Computed values

| Crystal | Space group | System | experiment | Method | Remark | Result |
|---|---|---|---|---|---|---|
| cubic diamond (C) | - | - | shear modulus 535 GPa (diamond, isotropic average), Young's modulus 1200 GPa (diamond, approximate value), C11 1079 GPa (diamond, single crystal, 298 K, adiabatic), C12 125 GPa (cubic, single crystal), C44 550 GPa (diamond, single crystal, 298 K) | PBE | - | Hill shear modulus 518.7 GPa; VRH Young's modulus 1114 GPa; elastic stiffness constant C11 1053 GPa; elastic stiffness constant C12 127.1 GPa; elastic stiffness constant C44 559.6 GPa |
| kesterite-type SnHgCu2S4 | - | - | - | r2SCAN | - | total energy with respect to the I-42m structure 3.56 meV atom⁻¹ |
| Ag4SrPSb | #160 | -3% biaxial strain in the (0001) plane, other dimensions held | - | PBEsol | - | average nearest-neighbor distance 2.691 Å; minimum first-shell coordination distance d_min of Sr 3.090 Å; maximum distance from Sr to its first-shell neighbors 3.815 Å |
| Ba2OCl2 | #72 | - | - | PBE0@PBE | - | calculated minimum direct band gap 5.480 eV |
| beta-Li3AsO4 | - | - | - | r2SCAN | - | calculated minimum direct band gap 4.944 eV |
| ZnCdC4N4S4 | #82 | +2.4% uniaxial strain along [001] | - | PBE | doubtful | electron effective mass m* 5.66 mₑ |
| Mo2VTiN4 | #187 | +2.25% shear strain between [11-20] and [0001] | - | PET-MAD-S 1.6 (machine-learned potential) | - | strain energy 2.706 meV atom⁻¹; τ 4.036 GPa |
| BaSrZr2O6 | P4/mmm | +2% biaxial strain in the (001) plane, other dimensions held | - | HSE06@PBE | - | calculated VBM–CBM gap 4.97 eV |
| ZrSiC2 | #156 | - | - | GLLB-SC | doubtful | electron effective mass m* 0.74 mₑ |
| NbK3O8 | #121 | - | - | SevenNet-0 (machine-learned potential) | - | cell volume per atom 16.3 Å^3/atom |
| thortveitite-type In2Ge2O7 | C2/m | - | - | PBE | - | electron effective mass m* 0.23 mₑ |
| Zn2Mg2SSe3 | #156 | +1% biaxial strain in the (0001) plane | - | PBE0@PBE | - | calculated VBM–CBM gap 3.62 eV |
| NiSi | #62 | on the lattice of TiSi | - | r2SCAN | - | N(E) within ~0.4 eV of EF 0.541 states/eV per atom |
| SbBN2 | #187 | - | - | vdW-DF-C09 | - | N(E) within ~0.2 eV of EF 0.412 states/eV per atom |
| WP2 | #12 | +1.2% uniaxial strain along [001] | - | SCAN | - | N(E) within ~0.2 eV of EF 0.238 states/eV per atom |
| Zn2PCl | #156 | +0.75% biaxial strain in the (0001) plane | - | PBE+D3(BJ) | - | out-of-plane strain normal to (0001) -0.432 % |
| InCu2ScO4 | #164 | -2% uniaxial strain along [1-100] | - | PBE | - | calculated VBM–CBM gap 0.60 eV |
| WNi | #123 | - | - | PET-OMat-S (machine-learned potential) | - | Hill shear modulus 89.55 GPa; VRH Young's modulus 239.1 GPa; elastic stiffness constant C11 414.1 GPa; elastic stiffness constant C12 144.6 GPa; elastic stiffness constant C13 185.6 GPa; elastic stiffness constant C33 323.1 GPa |
| ZrOS | F-43m | - | - | GW (G0W0 from LDA) | - | calculated minimum direct band gap 2.180 eV |
| VNb2HfO8 | #65 | +1.6% uniaxial strain along [001], other dimensions held | - | r2SCAN | doubtful: the average over energy may be far from the value at the Fermi level itself, and can even change the other way | N(E) within ~0.4 eV of EF 0.202 states/eV per atom |
| InTe | P63/mmc | - | - | PBEsol+D3(BJ) | - | Hill shear modulus 16.16 GPa; VRH Young's modulus 41.11 GPa; elastic stiffness constant C11 56.49 GPa; elastic stiffness constant C12 20.08 GPa; elastic stiffness constant C13 16.13 GPa; elastic stiffness constant C33 53.29 GPa |
| AuSbS2 | P4mm | +2.4% uniaxial strain along [110] | - | PBE+D3(BJ) | without LO-TO splitting | highest-frequency Γ mode without LO–TO splitting 311 1/cm |
| GeSi2 | #156 | -3% uniaxial strain along [0001] | - | Tersoff (force field) | without LO-TO splitting | highest-frequency Γ mode without LO–TO splitting 531 1/cm |
| corundum-type Ti2O3 | - | +2% biaxial strain in the (10-10) plane, other dimensions held | - | PBE | - | strain energy 11.49 meV atom⁻¹; avg. in-plane stress (+ = tension) 8.727 GPa |